Calculated properties

Task: estimate the r²SCAN+rVV10 result for the reaction O-H* + Hf(NMe2)4 → O-Hf(NMe2)3* + HNMe2 (Hf(NMe2)4 = tetrakis(dimethylamido)hafnium) at a full inhibitor layer of pinacolborane (bound by HBpin + H* → BC6H12O2* + H2; 3.3 per nm²), less one molecule per cell, on a-HfO$_2$ with a surface OH coverage of 6.7 per nm² (in-plane cell area 1.19 nm²) (remark: a surface atom is drawn up, over an unknown barrier; an unconfirmed saddle; one patch of a glass that a learned potential made).
Answer: reacting H···N separation at the transition state 1.36 Å, reacting Hf···O separation at the transition state 2.34 Å, reacting O···H separation at the transition state 1.18 Å and reacting Hf···N separation at the transition state 2.20 Å